With vdW-DF-cx, we obtain for an Ir_Zn^0 center in Ca2Ir4ZnGa3 (space group P-4m2) (40-atom simulation cell) a density of states within about 0.4 eV of the Fermi level of 0.487 states/eV per atom.
With rVV10, we obtain for VIn15Se16 (space group P3m1) a largest spin moment on one atom of 1.768 μB.
Calculations on TiV5S6 (space group P-31m) with GGA-PBEsol yield a density of states within about 0.4 eV of the Fermi level of 0.749 states/eV per atom.
With GGA-PBEsol, we obtain for Ba2Si3 (space group Cmcm) a density of states within about 0.4 eV of the Fermi level of 0.483 states/eV per atom.
With mTASK, we obtain for a Co_Ir center in A15 Cr3Ir (with 25% cobalt) a density of states within about 0.4 eV of the Fermi level of 1.177 states/eV per atom.
Calculations on a Sb_As center (4-fold site) in BaCo6As4 (space group I4/mmm) (substituted fraction x = 1/16) with r²SCAN yield a density of states within about 0.4 eV of the Fermi level of 0.632 states/eV per atom.
With r²SCAN, we obtain for a Mo2C(1 1 0) slab (space group Pnnm) (film thickness 10.4 Å) a density of states within about 0.2 eV of the Fermi level of 0.594 states/eV per atom.
Calculations on a Va_Zn^0 center (site 3 of 4) in Ca3LaZn8 (space group P3) (36-atom simulation cell) with DFT-LDA yield a density of states within about 0.4 eV of the Fermi level of 0.525 states/eV per atom.
With MACE-MPA-0 (machine-learned potential), we obtain for BaSr2FeSn2O9 (space group P-3m1) an elastic constant C44 of 65.15 GPa, a highest zone-centre vibration of the computed cell of 698.3 cm⁻¹, a Poisson's ratio (Hill average) of 0.277, a longitudinal speed of sound in a polycrystal of 5.891 km/s, a transverse speed of sound in a polycrystal of 3.273 km/s and an elastic Debye temperature of 453.7 K.
Calculations on a Ca_Hf center in HfO2 (space group Pca21) (substituted fraction x = 1/8) with optB88-vdW (remark: doubtful: it includes the strain energy of another functional's geometry) yield a substitution energy of 6.37 eV.
With GGA-PBEsol, we obtain for a Pb4AsI5(1 0 0) slab (space group C2/m) (film thickness 9.6 Å) an electron affinity of 3.99 eV.
With GGA-PBEsol, we obtain for an Ag5Cu4(1 0 0) slab (space group Fmm2) (film thickness 7.8 Å) a surface energy of 1.32 J/m².
With HISS, we obtain for a Sr2CuP2O8(0 0 1) slab (space group C2/m) (film thickness 18.8 Å) (remark: not the ground state) a largest spin moment on one atom of 0.799 μB.
Calculations on a SrZn2Ge2(1 0 0) slab (space group P4/nmm) (film thickness 4.3 Å) with r²SCAN yield a work function of 3.77 eV.
With r²SCAN, we obtain for Sr2YSbO6 (space group R-3) a calculated smallest direct gap of 4.938 eV.
Calculations on a Ca3Y(0 0 1) slab (space group P4/nmm) (film thickness 21.5 Å) with WC yield a work function of 1.57 eV.